DFT results

Task: estimate the PBEsol on r2SCAN geometries result for substitutional yttrium on an copper site in a-Cu50Ta50 (unweighted average over sites) (remark: the same calculation in r2SCAN missed its lab check; a learned potential made the glass; only 1 site gave a value; sites were chosen for an easy hop of the host's atom).
Answer: Q − Q_self for the vacancy hop, with Cu as the self-diffusing atom (barrier difference less binding) -0.55 eV